DFT results

[DFT-PBEsol] In₂AlP₂Sb (P3m1, No. 156): lattice parameter a = 4.213 Å, c-axis length = 20.70 Å
[DFT (r2SCAN)] intermetallic CuZr₂ (001) surface (I4/mmm, No. 139), 11.0 Å thin film: theoretical energy band gap = 0.0 eV; vs measured: bulk CuZr2 (I4/mmm): band gap 0 eV (a metal, no gap)
[DFT (LDA)] WSSe (R3m, No. 160), two-dimensional crystal, 5L (remark: doubtful): vacuum work function = 5.8 eV
[DFT-PBEsol] titanium platinum nickel silicide (Ti₂PtNiSi₂) (Pmn2₁, No. 31), (100)-oriented surface, 5.6 Å thin film: vacuum work function = 4.6 eV
[PET-OMat-S (machine-learned potential)] titanium molybdenum carbide (TiMoC) (P3m1, No. 156), (11-20)-oriented surface, 7.5 Å thin film: E_surf = 3.0 J m-2
[rev-vdW-DF2] delafossite PtCoO₂ (11-20) surface, 8.6 Å thin film (remark: doubtful: it includes the strain energy of another functional's geometry): E_surf = 2.0 J m-2
[optB88-vdW] barium strontium oxide (BaSrO₂) (P4/mmm, No. 123), (110)-oriented surface, 8.2 Å thin film (remark: doubtful: it includes the strain energy of another functional's geometry): E_surf = 0.6 J m-2
[DFT (r2SCAN)] Si₂GeO₆ (C222, No. 21): average volume per atom = 14 Å³ per atom
[DFT (LDA)] magnesium cadmium zinc oxide (MgCdZn₂O₄) (Pm, No. 6), In dopant on a Cd site (InCd) (site 1 of 2), 1 in every 4 substituted: ΔE_sub = -0.7 eV
[DFT (r2SCAN)] GeBiInTe₄ (R3m, No. 160), two-dimensional crystal, 2L (remark: doubtful): EA = 4.5 eV
[DFT-PBEsol] intermetallic Ag₃PtAu₂ (C2, No. 5): formation enthalpy = 0.0 eV atom⁻¹
[DFT (LDA)] Ge₃Si₃N₈ (P-6, No. 174), Sb dopant on a Ge site (SbGe), 1 in every 6 substituted (remark: doubtful): M_tot per cell = 0.475 μB, maximum atom-resolved spin moment = 0.094 μB
[PBE+D3] H₄PF (P6₃mc, No. 186), neutral H vacancy (VH) (next to 1 F), pure-element reservoirs, 36-atom supercell (remark: doubtful: it includes the strain energy of another functional's geometry): E_form = 1.9 eV
[DFT-PBEsol] MoPt2-type VNi₂ (001) surface, 3.8 Å thin film: E_surf = 3.1 J m-2
[DFT (LDA)] indium gallium aluminum arsenide (In₂Ga₂AlAs₅) (R3m, No. 160), (11-20)-oriented surface, 8.4 Å thin film (remark: doubtful: it includes the strain energy of another functional's geometry): E_surf = 0.7 J m-2
[LAK] platinum disulfide (PtS₂), two-dimensional crystal: EA = 4.6 eV
[GFN1-xTB (tight binding)] Bi₄Te₃Se₃ (R-3m, No. 166): average volume per atom = 28 Å³ per atom
[PBEsol0] TiSn3S7Se (Cm), neutral S interstitial, 24-atom cell: theoretical maximum gap around the Fermi energy = 1.718 eV, theoretical ε(lowest unoccupied) − ε(highest occupied) = 1.718 eV
[DFT-PBE] galena (PbS) (Fm-3m), (110) surface, 10.6 Å film: EA = 4.3 eV; vs measured: PbS (Fm-3m): electron affinity 4.6 eV (300 K)
[PBEsol+D3] Se₈S (P1, No. 1) (remark: doubtful: it includes the strain energy of another functional's geometry): formation enthalpy = 0.0 eV atom⁻¹
[PET-OMAD-S (machine-learned potential)] tellurium (Te) (Pm-3m, No. 221), (001)-oriented surface, 16.0 Å thin film: E_surf = 0.2 J m-2
[DFT (LDA)] stishovite (SiO2) (P42/mnm), (100) surface, 18.9 Å film (remark: doubtful: it includes the strain energy of another functional's geometry): E_surf = 1.6 J m-2; vs measured: SiO2 (amorphous): mean surface energy 0.26 J/m² (296 K, total surface energy (enthalpy), heat of solution)
[DFT (r2SCAN)] europium monoxide (EuO) (Fm-3m, No. 225), (110)-oriented surface, 8.8 Å thin film (remark: doubtful: it includes the strain energy of another functional's geometry): E_surf = 1.2 J m-2
[PBE+D3(BJ)] GaAlInP₂As (Cm, No. 8) (remark: doubtful: it includes the strain energy of another functional's geometry): ΔH_mix relative to GaAl₂P₂As (Cm) and GaIn₂P₂As (Cm) = 12.48 meV per atom